| compound | space group | system | functional | remark | result | measured |
|---|---|---|---|---|---|---|
| α-sodium ferrite | No. 166 | - | PBEsol | not the ground state | density of electronic states g(E) within roughly 0.2 eV on either side of the Fermi level 0.693 states/eV per atom; mean magnitude of the group velocity on the Fermi surface 1.310 10⁵ m/s; spin polarization around the Fermi energy -0.33 %; highest spin magnetic moment among all atomic sites 3.866 Bohr magnetons | NaFeO2 (β, Pna21): ordered moment = 4.2 μB (for Fe, 290 K) |
| BiIn2Ag | No. 65 | on the lattice of AgIn2Sn | PBE | doubtful | density of electronic states g(E) within roughly 0.2 eV on either side of the Fermi level 0.445 states/eV per atom; mean magnitude of the group velocity on the Fermi surface 9.693 10⁵ m/s | - |
| Co2Fe | No. 12 | +1.5% biaxial strain in the (001) plane | PBEsol | - | density of electronic states g(E) within roughly 0.2 eV on either side of the Fermi level 1.031 states/eV per atom; spin polarization around the Fermi energy -60.88 %; highest spin magnetic moment among all atomic sites 2.481 Bohr magnetons; E_strain 3.933 meV per atom; mean in-plane normal stress in the tension-positive convention 3.904 GPa | - |
| α-CTa2 | - | - | PBE | - | density of electronic states g(E) within roughly 0.2 eV on either side of the Fermi level 0.237 states/eV per atom; mean magnitude of the group velocity on the Fermi surface 4.484 10⁵ m/s | - |
| alpha-MoB2 | P6/mmm | - | PW91 | - | density of electronic states g(E) within roughly 0.2 eV on either side of the Fermi level 0.492 states/eV per atom; mean magnitude of the group velocity on the Fermi surface 6.479 10⁵ m/s | - |
| FeMnAs | No. 189 | +3% biaxial strain in the (10-10) plane, other dimensions held | PBE | - | density of electronic states g(E) within roughly 0.2 eV on either side of the Fermi level 0.461 states/eV per atom; spin polarization around the Fermi energy 4.05 %; highest spin magnetic moment among all atomic sites 3.126 Bohr magnetons; E_strain 24.12 meV per atom; mean in-plane normal stress in the tension-positive convention 9.033 GPa | unstrained FeMnAs (Cu2Sb type, P4/nmm): ordered moment = 3.6 μB (for Mn, M(II) site, mainly Mn) |
| MoWN2 | No. 25 | -0.75% uniaxial strain along [100] | r2SCAN | - | density of electronic states g(E) within roughly 0.2 eV on either side of the Fermi level 0.504 states/eV per atom; mean magnitude of the group velocity on the Fermi surface 5.598 10⁵ m/s; E_strain 1.041 meV per atom; applied uniaxial stress (σ > 0 for tension) -4.226 GPa | - |
| GaMo | No. 123 | at 3 GPa | PBEsol | - | density of electronic states g(E) within roughly 0.2 eV on either side of the Fermi level 0.904 states/eV per atom; mean magnitude of the group velocity on the Fermi surface 5.596 10⁵ m/s | - |